{"compound": "Si4O5N2 glass", "system": "one CO molecule", "method": "transition-state theory on PBE0-D3(BJ) on r2SCAN+rVV10 geometries", "remark": "not checked against measurements; a learned potential made the glass; for the intact gas, which may also react with the glass; uncertain by an order of magnitude or more; a real film may be far more permeable", "log10 of the permeability in mol/(m s Pa) (dilute gas, 25 °C, median over 5 cells)": -44.1, "log10 of the permeability in mol/(m s Pa) (dilute gas, 200 °C, median over 5 cells)": -33.6, "log10 of the permeability in mol/(m s Pa) (dilute gas, 400 °C, median over 5 cells)": -28.1, "log10 of the permeability in mol/(m s Pa) (dilute gas, 900 °C, median over 5 cells)": -22.6}
{"compound": "β-phase Si3N4 (0001) surface with areal densities of 6.0 NH2/nm² and 6.0 NH/nm²", "system": "band of the scissor of NH2 bonded to Si (one mode per cell) at the reacting site before the step N-MoCl4* + NH3 → N-MoCl3(NH2)* + HCl (earlier: MoCl5 binds at N-H and loses Cl as HCl; one surface proton had also moved), 1.5 nm² cell", "method": "rev-vdW-DF2", "remark": "such values missed their lab check in r2SCAN+rVV10", "harmonic wavenumber [cm-1]": 1490}
{"compound": "Si-terminated HfSi(210) (unit cell with b < c < a) with an adsorbed layer of NO", "system": "1.07 nm² cell", "method": "RPBE//rev-vdW-DF2", "remark": "not checked against measurements; at best metastable in rev-vdW-DF2; lies above a mixture of thinner and denser layers in rev-vdW-DF2", "mean adsorption energy per adsorbate (negative if bound) (6.5 per nm²) [eV]": -1.84}
{"compound": "gas-phase dissociation SnH3Ph⁻ → SnH3 + Ph⁻", "method": "ωB97M-V//ωB97X-D3(BJ)", "remark": "not checked against measurements; the ion is at best metastable", "dissociation energy at 0 K [eV]": 1.87}
{"compound": "silicon carbide", "space_group": "P6_3mc, no. 186", "system": "glide on (0001) with slip vector 1/3[1-100], 6H polytype, in the glide set, under 3% tensile strain along the plane's normal, counting the work against that constant stress", "method": "HSE06 on r2SCAN geometries", "remark": "not checked against measurements", "unstable stacking fault energy (relaxed only along the normal) [mJ/m²]": 3002, "fault energy after the whole slip (relaxed only along the normal) [mJ/m²]": 1.9}
{"compound": "a-WO3 with 4.1 OH/nm² (W native oxide model)", "system": "reaction O-[C3H9Si]* + MoO2Cl2 → O-MoOCl2(O[C3H9Si])* at a full inhibitor layer of (dimethylamino)trimethylsilane (bound by SiMe3(NMe2) + H* → SiC3H9* + C2H7N; 2.7 per nm²), less one molecule per cell,, 1.46 nm² cell", "method": "ωB97M-V//r2SCAN+rVV10", "remark": "not checked against measurements; one patch of a glass that a learned potential made", "transition-state energy (relative to the separated reactants) [eV]": 0.87, "activation barrier (from the adsorbed state) [eV]": 1.69, "reaction energy (from the separated reactants to the adsorbed products) [eV]": -0.68}
{"compound": "reaction 4 Zn(C2H5)2(g) + MoBr4(g) → Mo(s) + 4 Zn(C2H5)Br(g) + 4 C2H4(g) + 2 H2(g)", "method": "optB88-vdW//rev-vdW-DF2", "remark": "this method missed its lab check, putting depositions too far uphill", "electronic reaction energy [eV]": -0.17, "reaction free energy with each gas at 1 bar (200 °C) [eV]": -3.88, "reaction free energy with each gas at 1 bar (300 °C) [eV]": -4.54, "reaction free energy with each gas at 1 bar (400 °C) [eV]": -5.19}
{"compound": "O vacancy near the interface of HfO2/SiO2 on Si(001)", "system": "0.3 Å into the Si from interface 1, the upper (001) face of Si against SiO2, total charge 0, reaction: Si-Si + H2 → Si-H + H-Si", "method": "r2SCAN + transition-state theory with a kT/h prefactor", "remark": "one path at one site in one model; not checked against measurements", "log10 of the zero-point-corrected forward rate per second (at 125 °C)": -16.3, "log10 of the zero-point-corrected forward rate per second (at 400 °C)": -4.1, "log10 of the zero-point-corrected reverse rate per second (at 125 °C)": -4.5, "log10 of the zero-point-corrected reverse rate per second (at 400 °C)": 2.8}